Crystal & Space group & Theory & Mean polar optical phonon energy [meV] & Average phonon energy [meV] \\
\hline
TiZrBa$_2$O$_6$ & Fm-3m & r²SCAN & 79 & 37 \\